At the r2SCAN+rVV10 level, cubic LaB<sub>6</sub>(111) deposited on TaN(10-10) (P-62m) shows an ideal work of separation of 3.45 J/m² and a minimum interfacial distance of 1.59 Å.

At the r2SCAN+rVV10 level, cubic CaO(100) deposited on tetragonal Ba<sub>2</sub>OTe(001) shows an ideal work of separation of 0.390 J/m², a minimum interfacial distance of 3.04 Å and an interfacial dipole energy of -0.194 eV.

At the r2SCAN+rVV10 level, orthorhombic AlO<sub>2</sub>H(100) deposited on orthorhombic GaO<sub>2</sub>H(100) shows an ideal work of separation of 1.84 J/m², a minimum interfacial distance of 1.97 Å and an interfacial dipole energy of -0.517 eV.

At the r2SCAN+rVV10 level, TiO<sub>2</sub>(112) (I4<sub>1</sub>/amd) deposited on γ-Bi<sub>2</sub>MoO<sub>6</sub>(100) shows an ideal work of separation of 1.19 J/m², a minimum interfacial distance of 1.92 Å and an interfacial dipole energy of 0.512 eV.

According to r2SCAN+rVV10, orthorhombic FeAl<sub>3</sub>Si<sub>2</sub>(001) deposited on tetragonal LaOBr(001) (remark: this method failed a lab check: work of separation) has an ideal work of separation of 0.292 J/m².

At the r2SCAN+rVV10 level, a bilayer of Cu<sub>2</sub>WS<sub>4</sub> (remark: this method failed a lab check: work of separation) shows a W<sub>sep</sub> of 0.286 J/m².

At the r2SCAN+rVV10 level, rutile IrO<sub>2</sub>(101) deposited on monoclinic Al<sub>2</sub>O<sub>3</sub>(100) (remark: this method failed a lab check: work of separation) shows an ideal work of separation of 1.34 J/m².

According to r2SCAN+rVV10, tetragonal TiSb<sub>2</sub>(110) deposited on zinc-blende BeTe(110) (remark: this method failed a lab check: work of separation) has an ideal work of separation of 0.609 J/m².

According to r2SCAN+rVV10, Fm-3m NaF(100) on Fm-3m KF(100) has an ideal work of separation of 0.235 J/m², a minimum interfacial distance of 2.38 Å and an interfacial dipole energy of 0.609 eV.

According to r2SCAN+rVV10, F-43m AlAs(100) on C2/m Al2O3(100) has an ideal work of separation of 0.758 J/m², a minimum interfacial distance of 1.88 Å and an interfacial dipole energy of 1.64 eV.

According to r2SCAN+rVV10, C40 TaGe<sub>2</sub>(10-11) deposited on hexagonal AlN(10-10), fit 2 (remark: this method failed a lab check: work of separation) has an ideal work of separation of 1.60 J/m².

At the r2SCAN+rVV10 level, bcc W(110) deposited on cubic TiC(100) shows an ideal work of separation of 4.49 J/m², a minimum interfacial distance of 2.13 Å and a ΔΦ (W relative to TiC) of 0.388 eV.